Ba1 Rh2 Si9 (C2/c), aluminum at the silicon position (Al_Si), at (0.13, 0.46, 0.39), Wyckoff 8f, defect E_form minimized over allowed chemical potentials by r2SCAN with HSE06 band edges -> formation energy at the VBM for charge state 0 0.89 eV, formation energy at the VBM for charge state -1 0.90 eV
tetragonal strontium titanate, lanthanum at the strontium position (La_Sr), growth conditions giving the lowest defect formation energy by r2SCAN with HSE06 band edges (remark: further charges may be stable; By its imaginary polar vibration the perfect crystal would distort at 0 K, and these numbers are for the undistorted form) -> formation energy at the VBM for charge state +1 -3.25 eV, formation energy at the VBM for charge state 0 0.14 eV
Ag2 Ba1 S2 (P-3m1), strontium at the silver position (Sr_Ag), growth conditions giving the lowest defect formation energy by r2SCAN with HSE06 band edges -> formation energy at the VBM for charge state +1 0.45 eV, formation energy at the VBM for charge state 0 2.41 eV
La3CuGeS7 (P63), S vacancy, site 6c at 0.11 0.59 0.73, in the growth that favours it most by r2SCAN with HSE06 band edges (remark: further charges may be stable) -> formation energy at the VBM for charge state +2 -0.70 eV, formation energy at the VBM for charge state +1 0.33 eV, formation energy at the VBM for charge state 0 0.88 eV